Simulation summary

InAuNi2 (#123), substitutional Ag on the Au site, 1 in 8 by r²SCAN+rVV10 => substitution energy 0.52 eV
Zn2AuY4Mg (#166) by HSEsol => density of states within about 0.4 eV of the Fermi level 0.562 states/eV per atom
Rb, film, in (001) orientation,, about 11 Å thick, with Na for the outermost Rb by MS-B86bl => work function 2.42 eV
BiInTl2Br6 (#146), neutral interstitial H atom, 30-atom cell, from the pure elements by r2SCAN (remark: doubtful: it includes the strain energy of another functional's geometry) => defect formation energy 1.24 eV
YScAl2N4 (R3m), (11-20) surface, 6.2 Å film by PBEsol => electron affinity 2.46 eV
TaBa2RbO5 (#71) by MACE-MPA-0 (machine-learned potential) => energy of formation -2.79 eV/atom
Nb2Hf2CN2 (#44) by PET-MAD-S 1.6 (machine-learned potential) => volume 12.8 Å³/atom
Ni3Mg2B (#166), neutral antisite B on the Ni sublattice, 24-atom cell, from the pure elements by r2SCAN => defect formation energy 0.94 eV
Y2CS (#166), neutral S self-interstitial, 28-atom cell, from the pure elements by HSE06 (remark: doubtful: it includes the strain energy of another functional's geometry) => defect formation energy 1.34 eV
NiTiZr2 (#99) by r2SCAN => lattice constant a 3.102 Å, lattice constant c 7.514 Å, density 6.639 g/cm³, mean distance to the nearest neighbour 2.741 Å, shortest distance between two atoms 2.556 Å
Bi5Au3Sb (#157) by optPBE-vdW => density of states within about 0.2 eV of the Fermi level 0.477 states/eV per atom
AgSr2(101) (#140), 7.9 Å film by HSE12s => density of states within about 0.2 eV of the Fermi level 0.639 states/eV per atom
SnIn(110) (#141), 3.4 Å film by BEEF-vdW (remark: doubtful: it includes the strain energy of another functional's geometry) => surface energy 0.50 J/m2
Ni6PtCo2Fe3 (#156) by HSE06 (remark: doubtful: the cell isn't fully relaxed) => energy of formation -0.12 eV/atom
Pd4P(001) (#88), 8.3 Å film by r2SCAN => surface energy 1.55 J/m2
gamma2-Al8Mn5, substitutional Hf on the Mn site (next to 3 Al and 9 Mn), 1 in 10 by PBEsol+DMFT => largest lasting moment of a d shell in the paramagnet 2.480 μB, largest instantaneous moment of a d shell 2.926 μB